Calculated properties

[r2SCAN] tetragonal AsBIn2P2 [I-4m2, no. 119]: elastic constant C33 = 150.2 GPa, elastic constant C44 = 43.14 GPa, Poisson's ratio (Hill average) = 0.293, Vickers hardness (empirical estimate) = 5.881 GPa, longitudinal speed of sound in a polycrystal = 5.195 km/s, transverse speed of sound in a polycrystal = 2.811 km/s